Crystal  Symmetry  Functional  Volume per atom [A^3/atom]
PtMoB2  Pnma  DFT (r2SCAN)  11